Simulation summary

According to MACE-MPA-0 (machine-learned potential), GaBN₂ [#156] has a G_Hill of 79.29 GPa, a Hill-averaged Young's modulus of 209.7 GPa, a C11 of 290.4 GPa, a C12 of 169.3 GPa, a C13 of 95.11 GPa and a C33 of 482.2 GPa.
At the PET-OMat-S (machine-learned potential) level, WMoN₂ [#25] shows a G_Hill of 133.5 GPa and a Hill-averaged Young's modulus of 355.7 GPa.
At the PET-OMAD-S (machine-learned potential) level, zinc-blende SiGe [F-43m] shows a G_Hill of 46.46 GPa, a Hill-averaged Young's modulus of 116.0 GPa and an E − E(R3̄m) of 0.92 meV per atom.
According to MACE-MPA-0 (machine-learned potential), MnMoS3 [P21/m] (remark: not the ground state) has a G_Hill of 22.66 GPa, a Hill-averaged Young's modulus of 53.95 GPa, a Poisson's ratio νH in the Hill approximation of 0.191, a polycrystalline longitudinal elastic wave velocity vl of 3.567 km s⁻¹, a vt (polycrystal) of 2.205 km s⁻¹ and a Debye temperature derived from elastic moduli of 278.3 K.
At the DFT-LDA level, K₃P [#194] shows a G_Hill of 8.22 GPa, a Hill-averaged Young's modulus of 21.32 GPa, a C11 of 31.23 GPa, a C12 of 16.25 GPa, a C13 of 5.73 GPa and a C33 of 39.10 GPa.
At the r2SCAN meta-GGA level, PbSiGe₂ [#115] (remark: doubtful: differences from other cells or methods may come from unequal k-meshes, smearings or other settings) shows a G_Hill of 35.99 GPa, a Hill-averaged Young's modulus of 89.53 GPa, a C11 of 113.9 GPa, a C12 of 23.61 GPa, a C13 of 38.97 GPa and a C33 of 93.64 GPa.
At the DFT (PBEsol) level, InGaAl₂Sb₄ [#156] (remark: doubtful) shows a G_Hill of 19.48 GPa, a Hill-averaged Young's modulus of 51.60 GPa, a C11 of 75.58 GPa, a C12 of 44.69 GPa, a C13 of 24.64 GPa and a C33 of 101.5 GPa.
At the PET-OMAD-S (machine-learned potential) level, In2B2PSbAs2 [C2] shows a G_Hill of 46.93 GPa, a Hill-averaged Young's modulus of 118.6 GPa, a Poisson's ratio νH in the Hill approximation of 0.264, a hardness (Vickers, empirical estimate) of 7.087 GPa, a polycrystalline longitudinal elastic wave velocity vl of 5.051 km s⁻¹ and a vt (polycrystal) of 2.862 km s⁻¹.
According to PET-OMAD-S (machine-learned potential), LiLaGeP₂ [#47] has a G_Hill of 18.75 GPa, a Hill-averaged Young's modulus of 51.10 GPa, a Poisson's ratio νH in the Hill approximation of 0.362, a polycrystalline longitudinal elastic wave velocity vl of 4.175 km s⁻¹, a vt (polycrystal) of 1.940 km s⁻¹ and a Debye temperature derived from elastic moduli of 245.1 K.
According to SevenNet-0 (machine-learned potential), KBa₄Sb₃O [#140] has a G_Hill of 9.25 GPa, a Hill-averaged Young's modulus of 23.89 GPa, a C11 of 30.80 GPa, a C12 of 9.26 GPa, a C13 of 14.75 GPa and a C33 of 34.50 GPa.
At the MACE-MPA-0 (machine-learned potential) level, Co₂HgCd [#225] (remark: not the ground state) shows a G_Hill of 32.23 GPa, a Hill-averaged Young's modulus of 88.09 GPa and a Poisson's ratio νH in the Hill approximation of 0.367.
According to PET-OMat-S (machine-learned potential), AuSbSn₂ [#164] has a G_Hill of 6.59 GPa, a Hill-averaged Young's modulus of 18.71 GPa, a C11 of 47.06 GPa, a C12 of 34.64 GPa, a C13 of 52.43 GPa and a C33 of 73.99 GPa.